Simulation summary

Formula & System & Theory & Remark & Thermochemical reaction threshold ΔE(0 K) [eV] \\
\hline
gas-phase electron-impact dissociative ionization Y(NH$_{2}$) + e⁻ → Y⁺ + NH$_{2}$ + 2e⁻ & - & ωB97M-V//ωB97X-D3(BJ) & not checked against measurements; a ground state's spin is unsure; spin-contaminated & 10.41 \\
gas-phase dissociative electron attachment e⁻ + TiCp(OH)3 → Ti(OH)3 + Cp⁻ & - & ωB97M-V//ωB97X-D3(BJ) & not checked against measurements & 1.00 \\
loss of H⁻ from AlHF$_{2}$ on gas-phase electron attachment to leave neutral AlF$_{2}$ & - & r²SCAN-D4//ωB97X-D3(BJ) & not checked against measurements & 2.78 \\
gas-phase dissociative electron attachment e⁻ + SnMeF → SnMe + F⁻ & - & ωB97M-V//ωB97X-D3(BJ) & not checked against measurements & 1.75 \\
dissociative attachment of a free electron to BOI (gas phase, products BI⁻ and O) & - & r²SCAN-D4//ωB97X-D3(BJ) & not checked against measurements & 7.83 \\
gas-phase ion-pair formation e⁻ + c-C4F8 → c-C4F7⁺ + F⁻ + e⁻ & parent molecule: octafluorocyclobutane & B2GP-PLYP-D3(BJ)//ωB97X-D3(BJ) & not checked against measurements & 11.58 \\
loss of Cl⁻ from OsO$_{2}$Cl on gas-phase electron attachment to leave neutral OsO$_{2}$ & - & r²SCAN-D4//ωB97X-D3(BJ) & not checked against measurements & 0.67 \\
the gas-phase dissociative electron attachment e⁻ + Sn(nBu)Cl2 → Sn(nBu)Cl + Cl⁻ & - & r²SCAN-D4//ωB97X-D3(BJ) & not checked against measurements & -0.83 \\
gas-phase dissociative electron attachment e⁻ + HfF(NMe2) → Hf(NMe2) + F⁻ & - & r²SCAN-D4//ωB97X-D3(BJ) & not checked against measurements & 3.44 \\
gas-phase dissociative ionization e⁻ + PH(tBu) → PH + tBu⁺ + 2 e⁻ & - & ωB97M-V//ωB97X-D3(BJ) & not checked against measurements & 9.22 \\
dissociative electron capture by BaH to give Ba + H⁻ in the gas phase & - & PBE0-D3(BJ)//ωB97X-D3(BJ) & not checked against measurements & 1.55 \\
gas-phase reaction e + SiHF$_{2}$ → SiF$_{2}$ + H⁺ + 2e & - & CCSD(T)//ωB97X-D3(BJ) & not checked against measurements & 15.33 \\
loss of F⁻ from OsO$_{3}$F on gas-phase electron attachment to leave neutral OsO$_{3}$ & - & PBE0-D3(BJ)//ωB97X-D3(BJ) & not checked against measurements & -0.45 \\
gas-phase dissociative ionization e⁻ + ZnMe(OH) → ZnMe⁺ + OH + 2 e⁻ & - & ωB97M-V//ωB97X-D3(BJ) & not checked against measurements & 11.62 \\
the gas-phase dissociative electron attachment e⁻ + RuOI2 → RuI2⁻ + O & - & B2GP-PLYP-D3(BJ)//ωB97X-D3(BJ) & not checked against measurements; a ground state's spin is unsure & 2.05 \\
loss of Br⁻ from ZrCl$_{3}$Br on gas-phase electron attachment to leave neutral ZrCl$_{3}$ & - & CCSD(T)//ωB97X-D3(BJ) & not checked against measurements & 0.94 \\